crystal & space group & case & method & remark & result \\
\hline
Co3Pt4Ni2 & C2/m & - & EAM (force field) & - & mean atomic volume 12.5 Å^3/atom \\
Y3Ta6ON11 & Cm & far pair & LDA & - & mean density of states in a window of roughly ±0.4 eV centred on EF 0.227 states/eV per atom \\
Mn3Co4Pt & P-4m2 & Fe_Co center (site 2 of 3), 1 in 16 & PBEsol & doubtful & mean density of states in a window of roughly ±0.4 eV centred on EF 1.104 states/eV per atom; spin polarization near the Fermi level -30.07 %; total magnetization of the cell 9.347 μB; maximum spin magnetic moment on a single atom 2.892 μB \\
Y4HfC3N2 & Cm & - & HSE06 & - & calculated band gap Eg 0.00 eV \\
Cs2SnBr2Cl2I2 & Fmmm & - & PET-OMAD-S (machine-learned potential) & - & heat of formation -1.34 eV atom⁻¹ \\
Ti2Br4ICl & Pm & - & MS2 & doubtful: it includes the strain energy of another functional's geometry & heat of formation -1.39 eV atom⁻¹ \\
CdHg2SeTe2 & I-4m2 & Bi_Te center, 1 in 10 & LDA & doubtful & total magnetization of the cell 0.000 μB; maximum spin magnetic moment on a single atom 0.000 μB \\
SrTcO3(100) slab & C2/m & 18.2 Å film & HSE06 & - & mean nearest-neighbour distance 1.990 angstrom; separation of the film's two opposite outermost atomic planes 15.95 angstrom; shortest nearest-neighbor distance 1.797 angstrom \\